Within ωB97X-D3(BJ), the pre-reactive complex in the gas-phase insertion reaction of MoBr4 with SiH2 to give Mo(SiH2Br)Br3 (spin triplet) is found to have an entropy at 298 K and 1 bar relative to the separated reactants of -140.9 J/(mol K), a Mo-H distance (additional bond between the two reactants) of 1.90 Å, a Mo-H Mayer bond order (additional bond between the two reactants) of 0.36, a total Hirshfeld charge on the first reactant's atoms of 0.08 e and a net spin population on the first reactant's atoms of 1.96.
the pre-reactive complex for the oxidative addition reaction Mo(CH2CHCHCH2)2 + Si2H6 → Mo(CH2CHCHCH2)2(SiH3)2 in the gas phase (spin triplet) was studied in ωB97X-D3(BJ), where its entropy at 298 K and 1 bar relative to the separated reactants equals -166.2 J/(mol K), its Mo-H distance (additional bond between the two reactants) equals 1.77 Å, its Mo-H Mayer bond order (additional bond between the two reactants) equals 0.51, its C-Si distance (additional bond between the two reactants) equals 2.78 Å, its C-Si Mayer bond order (additional bond between the two reactants) equals 0.18 and its total Hirshfeld charge on the first reactant's atoms equals 0.17 e.